First-principles data

crystal  method  remark  result
a-Ge44As8Te17Se31  r2SCAN+rVV10  a learned potential made the glass  ρ 5.01 g/cc
a-Ge25Si7Sb20Te48  r2SCAN+rVV10  a learned potential made the glass  ρ 5.39 g/cc
amorphous Si72Ba19Mg9 oxynitride with 59% N  r2SCAN+rVV10  a learned potential made the glass  ρ 3.47 g/cc
a-(SiO2)0.789(Ta2O5)0.143(MgO)0.069  a learned potential  -  ρ 3.514 g/cc; number density (ρ_N) 65.498 atoms/nm³; mean coordination number (CN) of cations 4.333